Simulation summary

Task: estimate the PBEsol+DMFT result for In2CoFe4 in R-3m.
Answer: largest lasting moment of a d shell in the paramagnet 2.161 μB and largest instantaneous moment of a d shell 2.518 μB

Task: estimate the PBEsol+DMFT result for CoFe3N4 in P-43m.
Answer: largest lasting moment of a d shell in the paramagnet 0.262 μB, largest instantaneous moment of a d shell 1.838 μB and mass enhancement of the quasiparticles 1.407

Q: What does PBEsol+DMFT give for Ir13Fe3 in Amm2?
A: The largest lasting moment of a d shell in the paramagnet is 1.764 μB, the largest instantaneous moment of a d shell is 2.434 μB and the mass enhancement of the quasiparticles is 2.104.

Q: What does PBEsol+DMFT give for HfNbPtS6 in P3m1?
A: The largest lasting moment of a d shell in the paramagnet is 0.225 μB, the largest instantaneous moment of a d shell is 1.683 μB and the mass enhancement of the quasiparticles is 1.163.

Task: estimate the PBEsol+DMFT result for Pt2Co3Fe3 in P4mm.
Answer: largest lasting moment of a d shell in the paramagnet 2.440 μB and largest instantaneous moment of a d shell 2.719 μB

Task: estimate the PBEsol+DMFT result for Cu5Cr in Cmmm (on the lattice of CrPt5).
Answer: largest lasting moment of a d shell in the paramagnet 4.433 μB and largest instantaneous moment of a d shell 4.502 μB

Task: estimate the PBEsol+DMFT result for SnFe4Co8Si3 in Pm-3m.
Answer: largest lasting moment of a d shell in the paramagnet 2.545 μB and largest instantaneous moment of a d shell 2.738 μB

Task: estimate the PBEsol+DMFT result for Ga3NiLa in I4mm (+1.5% uniaxial strain along [001]).
Answer: largest lasting moment of a d shell in the paramagnet 0.056 μB, largest instantaneous moment of a d shell 0.984 μB and mass enhancement of the quasiparticles 1.096

Q: What does PBEsol+DMFT give for FeLuNS in P4/mmm (remark: not the ground state)?
A: The largest lasting moment of a d shell in the paramagnet is 3.713 μB and the largest instantaneous moment of a d shell is 3.758 μB.

Q: What does PBEsol+DMFT give for In2ZnNi9 in P4/mmm?
A: The largest lasting moment of a d shell in the paramagnet is 0.297 μB, the largest instantaneous moment of a d shell is 1.012 μB and the mass enhancement of the quasiparticles is 1.930.

Q: What does PBEsol+DMFT give for Bi4Ni3PdZr3 in Pm?
A: The largest lasting moment of a d shell in the paramagnet is 0.063 μB, the largest instantaneous moment of a d shell is 0.978 μB and the mass enhancement of the quasiparticles is 1.132.

Q: What does PBEsol+DMFT give for Al2Co3 in P4/mmm (+1.5% biaxial strain in the (001) plane, other dimensions held)?
A: The largest lasting moment of a d shell in the paramagnet is 1.591 μB and the largest instantaneous moment of a d shell is 1.876 μB.

Q: What does PBEsol+DMFT give for Ni4CoY2Si3 in P-4m2?
A: The largest lasting moment of a d shell in the paramagnet is 1.167 μB, the largest instantaneous moment of a d shell is 1.696 μB and the mass enhancement of the quasiparticles is 2.393.

Task: estimate the PBEsol+DMFT result for AlTi4C2O in P-6m2.
Answer: largest lasting moment of a d shell in the paramagnet 0.027 μB, largest instantaneous moment of a d shell 1.560 μB and mass enhancement of the quasiparticles 1.143

Task: estimate the PBEsol+DMFT result for PtFe2 in P-3m1.
Answer: largest lasting moment of a d shell in the paramagnet 2.551 μB and largest instantaneous moment of a d shell 2.764 μB

Q: What does PBEsol+DMFT give for Rh in Fm-3m (+1% uniaxial strain along [110])?
A: The largest lasting moment of a d shell in the paramagnet is 0.134 μB, the largest instantaneous moment of a d shell is 1.326 μB and the mass enhancement of the quasiparticles is 1.232.

Task: estimate the PBEsol+DMFT result for Ti2TaSn in P42/mmc.
Answer: largest lasting moment of a d shell in the paramagnet 0.362 μB, largest instantaneous moment of a d shell 1.677 μB and mass enhancement of the quasiparticles 1.264

Q: What does PBEsol+DMFT give for V2MoTe6 in P-6m2?
A: The largest lasting moment of a d shell in the paramagnet is 0.794 μB, the largest instantaneous moment of a d shell is 2.009 μB and the mass enhancement of the quasiparticles is 1.821.

Task: estimate the PBEsol+DMFT result for Co4MnTi in F-43m (+3% biaxial strain in the (001) plane).
Answer: largest lasting moment of a d shell in the paramagnet 3.610 μB and largest instantaneous moment of a d shell 3.755 μB

Q: What does PBEsol+DMFT give for MgNi2Te3 in P6322 (+0.8% biaxial strain in the (0001) plane)?
A: The largest lasting moment of a d shell in the paramagnet is 0.236 μB, the largest instantaneous moment of a d shell is 1.008 μB and the mass enhancement of the quasiparticles is 1.616.

Q: What does PBEsol+DMFT give for CoTi2Te4 in C2/m?
A: The largest lasting moment of a d shell in the paramagnet is 0.536 μB, the largest instantaneous moment of a d shell is 1.647 μB and the mass enhancement of the quasiparticles is 1.563.

Task: estimate the PBEsol+DMFT result for cubic perovskite FeSrO3 (+2% biaxial strain in the (111) plane, other dimensions held).
Answer: largest lasting moment of a d shell in the paramagnet 3.762 μB and largest instantaneous moment of a d shell 3.922 μB

Q: What does PBEsol+DMFT give for Au2PdF5 in C2/m?
A: The largest lasting moment of a d shell in the paramagnet is 1.735 μB and the largest instantaneous moment of a d shell is 1.808 μB.

Task: estimate the PBEsol+DMFT result for NiRuMo2Si2 in F-43m.
Answer: largest lasting moment of a d shell in the paramagnet 0.727 μB, largest instantaneous moment of a d shell 1.919 μB and mass enhancement of the quasiparticles 1.255